Calculated properties

Calculations on trivalent Si center back-bonded to two N atoms and one O atom near the Si(001)/Si₂N₂O interface (3.5 Å into the amorphous Si2N2O from interface 1, total charge 0, reaction: Si• + HCl → Si-Cl + H) with LC-ωPBE (remark: one path at one site in one model; an end point may not be fully relaxed; not checked against measurements) yield an E(separated products) − E(separated reactants) of 0.86 eV. With PBEsol (partly with r²SCAN force constants) + T-matrix and Boltzmann transport, we obtain for boron-site molybdenum (Mo_{B}) in c-BP (q = -1, no scattering by free electrons or holes) (remark: the same calculation in r2SCAN missed its lab check on dopants that give free carriers; from a small supercell, whose images affect the defect strongly) a defect density threshold for 10% suppression of κph at T = 300 K of 9.9e+17 per cm³ and a defect density threshold for 50% suppression of κph at T = 300 K of 2.3e+19 per cm³.